Simulation summary

Crystal  Case  Functional  Remark  Result
hexagonal GaN  substitutional P impurity at the N site neighboring a substitutional Fe impurity at the Ga site, charge 0, spin 5/2, about C3v symmetry, nucleus: Ga with 4 N at 1.94 to 1.96 Å, 4.8 Å from the atom with the most spin  DD-PBE0 on HSE06 geometries  the isotropic part lacks core polarization  isotropic hf interaction constant a of ⁶⁹Ga 2.94 MHz; ⁶⁹Ga anisotropic hyperfine parameter b (A∥ = a + 2b) 0.46 MHz
zincite (ZnO)  substitutional S impurity at the O site neighboring a substitutional N impurity at the O site, charge +2, spin 1/2, about C1 symmetry, nucleus: Zn with 2 O at 1.85 to 1.86 Å, 1 N at 2.07 Å and 1 S at 2.38 Å, 2.07 Å from the atom with the most spin  r2SCAN on HSE06 geometries  -  quadrupole coupling constant of ⁶⁷Zn 53.3 MHz; spin density integrated over the atom's Voronoi cell 0.051 electrons
thermal ALD of NiSi on Ni/Si-terminated NiSi(111) from Ni(EtCp)2, then SiH4, then H2  doses: 10 Pa for 2 s then 100 Pa for 10 s then 100 Pa for 10 s, with 5 s purges  a mean-field microkinetic model on rev-vdW-DF2 (worse than guessing on published processes)  this model missed its lab check; growth from the precursor alone may be false; the model has no sink for the precursor's carbon, so any that stays limits growth; self-limited growth, off the film's composition, with solid SiC favoured; the amount may depend on the film's assumed reach  net number of Ni atoms deposited per unit area per cycle at 200 °C 7.8 atoms/nm²; net number of Si atoms deposited per unit area per cycle at 200 °C 16 atoms/nm²
aqueous oxidation of the Si-Ge bond of Si(OH)-Ge at a corner of a ten-atom cage cut from silicon and capped with H, as on a (111) face, with Si elsewhere (a cluster model of SiGe) by peracetic acid  with 3 extra water molecules treated explicitly, 1 mol L⁻¹ etchant, oxidation via a multistep mechanism  B3LYP-D4/C-PCM  this method missed its lab check; ωB97M-V's barriers for Ge and SiGe are far above those from measured etch rates  free-energy increase ΔG at 25 °C between the two states identified by ωB97M-V as setting the barrier 82.6 kJ mol⁻¹